First-principles data

hexagonal Ta$_{3}$CsSe$_{6}$ (P$\bar{6}$2m, #189) | r²SCAN | ρ: 6.50 g cm⁻³ | formation energy ΔE$_{cp}$ relative to the most competing phases: -27 meV atom⁻¹ | cohesive energy E$_{c}$: 5.08 eV/atom | DOS at the Fermi level: 0.51 per eV per atom